Simulation summary

We ran transition-state theory on RPBE with PBEsol's prefactor on Ru adatom on Ru(0001) at a B step with a triangular microfacet and Mn at every third edge site (remark: the same calculation in r2SCAN+rVV10 missed its lab check on barriers; functionals disagree on its spin; the added element's arrangement is assumed) and found that its on-terrace surface-diffusion hopping rate per path at 25 °C is 6.8 s⁻¹, its on-terrace surface-diffusion hopping rate per path at 100 °C is 1500 s⁻¹, its on-terrace surface-diffusion hopping rate per path at 250 °C is 760000 s⁻¹ and its on-terrace surface-diffusion hopping rate per path at 400 °C is 2.3e+07 s⁻¹. We ran r2SCAN ΔSCF on a Zn atom (with a share of the trapped electrons; neighbours O at 1.96, 2.00 and 2.04 Å; nearest metal Ga at 2.46 Å; 1.52 Å from the defect) at an O vacancy (charge 0; the missing O was bonded to 1 In, 1 Ga and 2 Zn; nearest metals Ga at 1.5 Å, Zn at 1.5 Å, Zn at 2.3 Å, In at 2.7 Å and Ga at 3.4 Å) in amorphous mixed oxide of indium, gallium and zinc in the atomic proportions 1:3:2 (remark: not checked against measurements; a learned potential made the glass) and found that its ΔBE(Zn 2p) relative to the Zn mean in the defect-free film is -0.10 eV. When Ru_i in baddeleyite-type HfO2 (net spin 0 μB at charge 0 and 1 μB at charge -1, in a metastable form at charge 0) is calculated with DD-r2SCAN (remark: a lower electronic state was found; one charge is never the lowest (negative U); such barriers missed their lab check, and real ones can be far lower), the ΔEb for e⁻ capture (Marcus), initial charge state 0 is 0.00 eV. When the aqueous cleavage of the Si-O bond of Si(OH)3-OH by HO2⁻ (keeping its O-O bond) (3 further explicit waters, etchant at 1 mol/L, associative path) is calculated with ωB97M-V/SMD//B3LYP-D4 (remark: this method missed its lab check; the change with temperature is unreliable), the Δ‡G at 80 °C (greatest increase from the reactants or any preceding local minimum) is 60.8 kJ/mol and the log10(k_Eyring/s⁻¹) per bond at 80 °C with 1 mol/L etchant is 3.9.